Simulation summary

With DFT (PBEsol), we obtain for Mg3 Se4 Zn1 (I-42m) a me* of 0.16 m₀.
Calculations on VHfS3Se (P3m1) with r²SCAN+rVV10 yield an electronic DOS in a window of about ±0.2 eV centered on the Fermi energy of 0.251 states/eV per atom, an electron spin polarization in an energy window around EF of 86.35 % and a largest single-site spin moment (m_max) of 1.294 μB.
With HSE06 hybrid DFT, we obtain for A15 V3Ga (Pm-3n) (-1.5% biaxial strain in the (001) plane) an electronic DOS in a window of about ±0.2 eV centered on the Fermi energy of 0.742 states/eV per atom, a ΔE vs. the undeformed cell of -9.143 meV atom⁻¹ and an average in-plane stress (tensile positive) of 1.622 GPa.
Calculations on ScCoSi (P4/nmm) with DFT (PBEsol) yield a bulk modulus B of 130 GPa.